Simulation summary

1. amorphous 2:3:1 indium-gallium-zinc oxide, O atom (bonded to 2 In and 2 Ga; to 1 In and 2 Ga without the defect; 3.95 Å from the defect) at an O vacancy (charge 0; the missing O was bonded to 2 In, 1 Ga and 1 Zn; nearest metals Zn at 1.4 Å, In at 1.8 Å, In at 2.3 Å, Ga at 2.7 Å and Ga at 3.8 Å): DFT-r2SCAN (remark: not checked against measurements; a learned potential made the glass; with the core hole its sign may differ) initial-state ΔBE(O 1s) vs. the O mean in the defect-free film 0.03 eV, initial-state ΔBE(O 1s) vs. the same atom without the defect 0.25 eV
2. Y₂O₃ (bixbyite), (111) surface, no adsorbates, reaction YCl3(en)* + 3 H* (on O) → Y vacancy holding 3 H + YCl3(en)(g) (en = ethylenediamine) at a top Y atom (originally bonded to 5 O), cell area 1.94 nm²: ωB97M-V//r²SCAN+rVV10 (remark: not checked against measurements; a state may be metastable) etch product desorption energy 6.66 eV
3. amorphous In-Ga mixed oxide with a molar In-to-Ga ratio of 2:1, In atom (bonded to 6 O and 1 H; to 6 O without the defect; 1.94 Å from the defect) at interstitial H (charge -1; as H on metal; nearest metals In at 1.9 Å, In at 1.9 Å, Ga at 2.6 Å, In at 3.2 Å and Ga at 3.3 Å): DFT-r2SCAN (remark: such values missed their lab check, which had only other elements; a learned potential made the glass; usually not the lowest form at this charge; includes a lasting rearrangement of the glass) ¹¹⁵In quadrupole coupling C_Q (eQV_zz/h) -125 MHz, electric-field-gradient (EFG) asymmetry η 0.76
4. reaction 2 Al(CH3CH(CH2)CH3)3(g) + Cu(acac)2(g) → CuAl2(s) + 3/2 CH3CHCHC(CH3)O(g) + 6 CH3C(CH2)CH3(g) + 5/2 CO(g) + 4 H2(g), acac: acetylacetonate: r²SCAN+rVV10//rev-vdW-DF2 (remark: this method missed its lab check, putting depositions too far uphill) reaction energy (electronic) 7.92 eV, thermodynamic driving force as ΔG of reaction at 200 °C, each gas at 1 bar -1.27 eV, thermodynamic driving force as ΔG of reaction at 300 °C, each gas at 1 bar -2.91 eV, thermodynamic driving force as ΔG of reaction at 400 °C, each gas at 1 bar -4.55 eV
5. a single Al adatom at an A step (with a square microfacet), with Sb in every second site of its edge, of Al(111): transition-state theory on PBEsol with r²SCAN+rVV10's prefactor (remark: the same calculation in r2SCAN+rVV10 missed its lab check on barriers; the adatom is metastable, as it's lower once it enters or rearranges the surface; the added element's arrangement is assumed; the prefactor is assumed, and may be tenfold off; only a scale, as the barrier is under 3 kT) interlayer mass-transport rate per path, exchange mechanism, downward, at 25 °C 8e+11 s⁻¹, interlayer mass-transport rate per path, exchange mechanism, downward, at 100 °C 1.1e+12 s⁻¹, interlayer mass-transport rate per path, exchange mechanism, downward, at 250 °C 1.5e+12 s⁻¹, interlayer mass-transport rate per path, exchange mechanism, downward, at 400 °C 1.8e+12 s⁻¹
6. α-Al2O3 [R-3c], Ga on Al's site next to Mg on Al's site, charge 0, spin 1/2, about C1 symmetry, nucleus: Al with 6 O at 1.83 to 2.00 Å, 1.95 Å from the atom with the most spin: DD-PBE0 on HSE06 geometries (remark: the isotropic part lacks core polarization) isotropic ²⁷Al HFCC -13.9 MHz, ²⁷Al anisotropic hyperfine constant b (A∥ = a + 2b) 0.97 MHz
7. isolated V adatom on single-layer MoSe₂: transition-state theory on HSE06//r²SCAN+rVV10 with r²SCAN+rVV10's prefactor (remark: the same calculation in r2SCAN+rVV10 missed its lab check on barriers) jump rate per path along the easiest diffusion direction at 25 °C 3.3e+06 s⁻¹, jump rate per path along the easiest diffusion direction at 100 °C 6.5e+07 s⁻¹, jump rate per path along the easiest diffusion direction at 250 °C 1.9e+09 s⁻¹, jump rate per path along the easiest diffusion direction at 400 °C 1.3e+10 s⁻¹
8. surface reaction AlI₂* → AlI* + I* over η2-CuAl(001) (Al/Cu termination, b < c < a setting): r²SCAN+rVV10//rev-vdW-DF2 (remark: the same calculation in rev-vdW-DF2 missed its lab check) forward barrier Ea,fwd, referenced to the adsorbed reactant 0.36 eV
9. HF adsorbed on Si-terminated tetragonal MoSi2(112) precovered with 16.9 F per nm², 1.24 nm² cell: optB88-vdW//rev-vdW-DF2 (remark: the same calculation in rev-vdW-DF2 missed its lab check on clean surfaces; the surface itself rearranges; the layer has a lower arrangement that the search missed; may include a further rebuilding of the surface) adsorbate binding energy (negative = attractive) -0.29 eV, weakening of adsorption relative to the clean surface (positive if weaker) -0.01 eV
10. N₂O* on Rh(111) at an acac precoverage of 1.9 nm⁻², 1.57 nm² cell, acac: acetylacetonate: RPBE//rev-vdW-DF2 (remark: the same calculation in rev-vdW-DF2 missed its lab check on clean surfaces) adsorbate binding energy (negative = attractive) 0.42 eV
11. zircon-type HfSiO₄, palladium-for-silicon substitution: DFT-r2SCAN shortest Pd–O bond length, q = +2 1.83 angstrom, Pd off-site displacement, q = +2 0.01 angstrom, shortest Pd–O bond length, q = +1 1.84 angstrom, Pd off-site displacement, q = +1 0.03 angstrom, shortest Pd–O bond length, q = 0 1.86 angstrom, Pd off-site displacement, q = 0 0.07 angstrom
12. near-interface Si_Hf in an a-HfO₂/a-In₃GaZn₂O₈ stack, 6.2 Å deep in the a-HfO₂ layer measured from interface 1, bonded to 6 O: TASK (remark: one site in one model; shallow levels aren't counted) stable defect charge from VBM to CBM of amorphous In₃GaZn₂O₈ 0.00 e
13. Ge(100)-(2×1):H (one H per dimer atom) with 1.6 O per nm² adsorbed, cell area 1.28 nm²: r²SCAN+rVV10 (remark: a rebuilt layer, which a real surface needn't reach; from a provisional projection) avg. ICOHP (Ge–Ge back bonds, intact), before modification, surface Ge binding 1 added O -5.22 eV, final-state average ICOHP of the unbroken back bonds to Ge of surface Ge atoms having 1 added O neighbors -5.26 eV
14. initially bare amorphous InGaZnO4, after replacing 6.0 O per nm² by 2 Cl each, removal of one surface atom as InCl3(g), 1.16 nm² cell: r²SCAN+rVV10 (remark: not checked against measurements; a rebuilt layer, which a real surface needn't reach; an upper bound; one patch of a glass that a learned potential made) lowest-energy removal cost among the sites examined, any ligands taken off the surface 0.98 eV
15. M-phase (P21/c) Hf₀.₅Zr₀.₅O₂ (001) film with 6 layers of metal ions and vacuum on both sides, Hf and Zr in alternate planes, 2×1 cell, bare, doped with 1 N for O and 1 F for O per 53 Å² cell, dopants in the outermost cation layer at the face with the lower vacuum level before doping: one-shot HSE06 on r²SCAN+rVV10 orbitals and geometries (remark: not checked against measurements; the k-mesh can miss a band edge) ionisation potential at the surface with the higher vacuum level before doping 8.55 eV, IE at the face with the lower vacuum level in the undoped film 7.95 eV, EA of the face with the higher vacuum level before doping 3.24 eV, electron affinity at the face with the lower vacuum level before doping 2.63 eV, calculated bandgap (counting any surface states) 5.31 eV
16. rutile TiO₂ [No. 136], pair made of a hydrogen interstitial and a magnesium-for-titanium substitution, charge -1, C1 symmetry, local vibrational mode: the highest of 2, mainly a stretch of O-H: DFT-r2SCAN (remark: the perfect host has unstable modes in r2SCAN) harmonic vibrational frequency 3553 1/cm, harmonic LVM frequency ω after D-for-H substitution at the defect 2584 1/cm, harmonic LVM frequency with one ¹⁶O located 0.97 Å from the defect H replaced by ¹⁸O 3542 1/cm
17. cubic ZnSe, selenium on the zinc site, net spin moment: 0 μB for charge 0, 1 μB for charge -1: DD-r²SCAN (remark: a lower electronic state was found; one vibration describes it poorly; such barriers missed their lab check, and real ones can be far lower) classical e⁻ capture barrier (CCD curve crossing, q_initial = 0) 0.01 eV, electron capture barrier from Marcus theory (initial charge state 0) 0.01 eV, Eb (Marcus), hole capture, q = -1 0.20 eV
18. the reaction CH3CH2I* → CH3CHI* + H* on Ru(0001) precovered with 2.0 CH2CHCHCH2 per nm², 1.02 nm² cell: rev-vdW-DF2 (remark: this method missed its lab check on clean surfaces' barriers; any barrier to entering the layer is left out; only an estimate, as no saddle converged; further bonds break past the saddle; the top lies below the separated reactants or products) ETS relative to the gas-phase reactant -0.62 eV
19. H-covered Si(110) with one adatom bound to each topmost Si, etch step (*Si)(*SiH)2Si(OCH3) + HF(g) → (*Si)(*SiH)SiF(OCH3) + *SiH2 (HF breaking the Si-Si chain bond), in-plane cell area of 1.25 nm²: r²SCAN+rVV10 difference in outward supercell dipole between the transition state and the starting surface (TS minus surface) -0.16 e Å, Hirshfeld charge of the reacting F in the TS -0.18 e, Hirshfeld charge of the reacting H in the TS 0.02 e, Δμz per cell (surface with adsorbed products − initial surface, z pointing out of the surface) -0.07 e Å
20. reaction SiH₃N(CH₃)₂* → SiH₂N(CH₃)₂* + H* on Ni-terminated δ-Ni₂Si(100) (axes b < a < c) precovered with 5.7 Cl per nm², A = 1.05 nm²: optB88-vdW//rev-vdW-DF2 (remark: the same calculation in rev-vdW-DF2 missed its lab check on clean surfaces' barriers; the layer rearranges into a higher form than its reference, and a lower one may exist; it may split as it lands) forward barrier Ea,fwd, referenced to the adsorbed reactant 0.00 eV
21. Zn₄SeS₃ [No. 215], sodium interstitial, ordered alloy, at the chemical-potential limit that minimizes the defect formation energy, μ_Na = -1.11 eV referenced to the element: r²SCAN with HSE06 band edges + a hydrogenic model with r²SCAN's band mass (remark: a lower state may be missing; not checked against measurements) charge-state 0 formation energy (EF at the VB maximum) 2.66 eV
22. MgZn₃Se₄ [No. 215], nickel-for-magnesium substitution, ordered alloy, under the most favorable growth conditions for the defect, Δμ_Ni = -0.33 eV and Δμ_Mg = -2.55 eV relative to the elemental phases: r²SCAN with HSE06 band edges (remark: not checked against measurements) charge-state +1 formation energy (EF at the VB maximum) -0.07 eV, charge-state 0 formation energy (EF at the VB maximum) 0.42 eV, charge-state -1 formation energy (EF at the VB maximum) 2.46 eV, charge-state -2 formation energy (EF at the VB maximum) 5.87 eV, energy of defect formation with the Fermi level at the gap centre 0.42 eV
23. short-circuited capacitor of (001)-oriented monoclinic ZrO₂ (space group P21/c) with (110)-oriented platinum electrodes, 8 cation planes thick, clamped to the polar phase's lattice, twofold axis a along the polar phase's long axis, fcc Pt strained to fit the film, abrupt single-domain model, planes counted from an interface, mean of both sides: r²SCAN+rVV10 (remark: not checked against measurements; the electrode is strained by up to 5.3%; an electrode reconstructed) cation ⟨q_Bader⟩ in cation layer 1 2.55 e, cation ⟨q_Bader⟩ in cation layer 2 2.67 e, cation ⟨q_Bader⟩ in cation layer 3 2.67 e, cation ⟨q_Bader⟩ in cation layer 4 2.67 e
24. amorphous Ga-Zn mixed oxide with a molar Ga-to-Zn ratio of 5:1, O atom (bonded to 3 Ga at 1.86 to 1.90 Å), defect-free quenched configuration #6: LAK on r²SCAN geometries (remark: such values missed their lab check; a learned potential made the glass) C_Q(¹⁷O) 5.31 MHz
25. monoclinic HfO₂, pair made of an oxygen vacancy defect and a sulfur-for-oxygen substitution, charge state -2, at the O site coordinated by 3 Hf at 2.04–2.14 Å: DFT-r2SCAN (remark: such values missed their lab check) O 1s binding energy shift relative to defect-free bulk in the initial-state approximation (single atom 2.5 Å from the defect centre) -0.19 eV, O 1s binding energy shift relative to defect-free bulk in the initial-state approximation (single atom 2.7 Å from the defect centre) -0.67 eV, O 1s binding energy shift relative to defect-free bulk in the initial-state approximation (single atom 2.8 Å from the defect centre) -0.34 eV, O 1s binding energy shift relative to defect-free bulk in the initial-state approximation (single atom 3.1 Å from the defect centre) -0.45 eV, O 1s binding energy shift relative to defect-free bulk in the initial-state approximation (single atom 3.2 Å from the defect centre) -0.60 eV, O 1s binding energy shift relative to defect-free bulk in the initial-state approximation (single atom 3.3 Å from the defect centre) -0.17 eV
26. a free-standing (-111) film of 6 cation layers cut from monoclinic (P21/c) ZrO2, bare, doped with 2 Lu for Zr and 1 O vacancy per 44 Å² cell, dopants in the second cation layer: r²SCAN+rVV10 (remark: not checked against measurements; includes a move of the O vacancy to the surface) mean change on doping in the bond vectors of cation layer 1, counted from the face near the dopants 0.82 angstrom, mean change on doping in the bond vectors of cation layer 2, counted from the face near the dopants 0.37 angstrom, mean change on doping in the bond vectors of cation layer 3, counted from the face near the dopants 0.17 angstrom, mean change on doping in the bond vectors of cation layer 4, counted from the face near the dopants 0.09 angstrom, mean change on doping in the bond vectors of cation layer 5, counted from the face near the dopants 0.05 angstrom, mean change on doping in the bond vectors of cation layer 6, counted from the face near the dopants 0.04 angstrom
27. zincblende GaAs, pair made of a zinc-for-gallium substitution and a silicon-for-gallium substitution, net charge 0 e: DFT-r2SCAN (remark: such values missed their lab check, which had only other elements; one k-point can split like atoms by about 0.3 eV) initial-state Ga 2p core-level binding-energy shift relative to the perfect crystal, averaged over 4 atoms 3.5 Å from the defect center 0.02 eV, gallium 2p initial-state chemical shift in binding energy, referenced to the perfect lattice and averaged over the 2 atoms in the lower-valued of 2 distinct sets lying 5.3 Å from the centre of the defect -0.13 eV, mean Ga 2p BE shift vs. defect-free bulk in the initial-state approximation (2 atoms 5.3 Å from the defect centre, higher-valued of 2 groups at this distance) 0.14 eV, Ga 2p binding energy shift relative to defect-free bulk in the initial-state approximation (single atom 6.0 Å from the defect centre) -0.11 eV
28. polar orthorhombic HfO₂ (space group 29) with cation-site In at 6.25% and compensating O vacancies on 1.56% of the O sublattice, epitaxially strained to the (001) plane of the polar phase at +2% biaxial strain, in its own lowest-energy orientation, single Hf₃₀In₂O₆₃ SQS: DFT-r2SCAN (remark: not checked against measurements) smallest pseudocubic lattice constant 4.986 angstrom, intermediate-length cell edge in the pseudocubic setting 5.140 angstrom, max(apc, bpc, cpc) 5.353 angstrom
29. aqueous equilibrium [Ge(OH)₅]⁻ + C₇H₆O₃ ⇌ [Ge(C₇H₄O₃)(OH)₃]⁻ + 2 H₂O, ligand, in any protonation state: salicylate: DLPNO-CCSD(T)/CBS//B3LYP-D4 plus ωB97M-V/SMD solvation with no outer waters (remark: not checked against measurements, and ωB97M-V/SMD's mean absolute error on binding constants is 9.3 log units) log Keq at 25 °C 7.7
30. production of NO⁻ plus Fe(CO)(NO) by dissociative attachment of a free electron to vapor-phase Fe(CO)(NO)₂: CCSD(T)//ωB97X-D3(BJ) (remark: not checked against measurements) minimum energy thermochemically required for the reaction at 0 K 1.98 eV
31. amorphous Ga-Zn mixed oxide with a molar Ga-to-Zn ratio of 1:2, O atom (bonded to 2 Ga and 2 Zn; to 2 Ga and 1 Zn without the defect; 3.79 Å from the defect) at an O vacancy (charge +2; the missing O was bonded to 2 Ga and 1 Zn; nearest metals Zn at 2.8 Å, Ga at 2.9 Å, Ga at 3.0 Å, Zn at 3.0 Å and Ga at 3.3 Å): DFT-r2SCAN (remark: such values missed their lab check; a learned potential made the glass; includes a lasting rearrangement of the glass) C_Q(¹⁷O) 3.25 MHz, electric-field-gradient (EFG) asymmetry η 0.38
32. solid Cr(C17H23)2 (C17H23 has SMILES CC(C)(C)c1c[c-](C(C)(C)C)c2ccccc12), 4 formula units per primitive cell of the P21/c molecular crystal: rev-vdW-DF2 average Cr–C bond length 2.205 angstrom, shortest C···H contact between neighbouring molecules 2.59 angstrom, minimum intermolecular H–H distance 2.13 angstrom, minimum intermolecular C–C distance 3.56 angstrom